DFT results

[the study of doping limits (r²SCAN, against HSE06's band edges)] Zn2Ge3O8 (P4332): p-type doping limit above the valence-band top = 2.30 eV